{"formula": "a-InGaZnO4 (cooling rate 3 K/ps)", "case": "Ga atom (bonded to 4 O; 2.59 Å from the defect) at interstitial H (charge -1; as a hydroxyl; nearest metals Zn at 2.2 Å, In at 2.6 Å, Ga at 2.6 Å, In at 2.7 Å and In at 2.8 Å)", "xc": "DFT-r2SCAN", "remark": "such values missed their lab check; a learned potential made the glass; metals trap two of the electrons, and in HSE06 such forms are almost never as stable as charge +1; includes a lasting rearrangement of the glass", "quadrupole coupling C_Q of ⁷¹Ga [MHz]": 13.3, "field-gradient asymmetry η": 0.83}